Calculated properties

Cl₂F₄Rb₂Ti [C2/m] / r2SCAN meta-GGA / average Bader volume of Rb: 26.6 Å^3 / average Bader volume of Ti: 7.0 Å^3 / average Bader volume of Cl: 31.8 Å^3 / average Bader volume of F: 16.7 Å^3